{"formula": "Ru", "sg": "P63/mmc", "case": "under a constant hydrostatic pressure of 4 GPa, in shear on (0001) along [1-100], other stresses relaxed, stress and strain counted from the hydrostatic state", "xc": "r2SCAN", "bond length d of the most stretched Ru–Ru pair at a shear strain of 14% [Å]": 2.928, "bond length d of the most stretched Ru–Ru pair at a shear strain of 17.5% [Å]": 3.106}
{"formula": "RuAl (ruthenium aluminide)", "sg": "Pm-3m, No. 221", "case": "in shear on (123) along [-1-11], other stresses relaxed", "xc": "r2SCAN", "bond length d of the most stretched Ru–Ru pair at a shear strain of 17.5% [Å]": 3.284}